Fe2SBr2 (C2/m)
functional: r²SCAN+rVV10
magnetic moment: 0.00 μB per atom

La-Hf-Fe compound LaHfFe2 (P2/m)
functional: r²SCAN
magnetic moment: 0.94 μB per atom

ScVMoO7 (scandium vanadium molybdenum oxide) (Pnma)
functional: r²SCAN+rVV10
magnetic moment: 0.00 μB per atom

LaGa2P3 (P3m1)
functional: r²SCAN+rVV10
magnetic moment: 0.01 μB per atom

YIn3O6 (C2)
functional: r²SCAN
magnetic moment: 0.00 μB per atom

MnFe6In4SnO18 (P312)
functional: r²SCAN+U
magnetic moment: 0.17 μB per atom

K2Na3B3 (potassium sodium boride) (P-4m2)
functional: r²SCAN
remark: the magnetic order is undecided
magnetic moment: 0.01 μB per atom

CrZr2AsSe4 (P3m1)
functional: r²SCAN+rVV10
magnetic moment: 0.01 μB per atom

KFeSeS (Cc)
functional: r²SCAN+rVV10
magnetic moment: 0.00 μB per atom

Ca3Fe4Sn13 (Pm-3n)
functional: r²SCAN
remark: the magnetic order is undecided
magnetic moment: 0.10 μB per atom

Co4MnO5 (cobalt manganese oxide) (Imm2)
functional: r²SCAN+U
magnetic moment: 0.00 μB per atom

K3P (potassium phosphide) (P63/mmc)
functional: r²SCAN+rVV10
magnetic moment: 0.00 μB per atom

Ag3ScGeO5 (P21/c)
functional: r²SCAN
magnetic moment: 0.00 μB per atom

SiSe (Cmcm)
functional: r²SCAN+rVV10
magnetic moment: 0.00 μB per atom

Zn3CrN4 (zinc chromium nitride) (P-43m)
functional: r²SCAN
magnetic moment: 0.00 μB per atom

CaMn2Co5 (Cmcm)
functional: r²SCAN
remark: the magnetic order is undecided
magnetic moment: 1.97 μB per atom